First-principles data

We ran DFT (PBEsol) on L12 scandium trialuminide and found that its density of states within about 0.2 eV of the Fermi energy is 0.314 states/eV per atom and its mean Fermi velocity ⟨vF⟩ is 7.425 10⁵ m/s.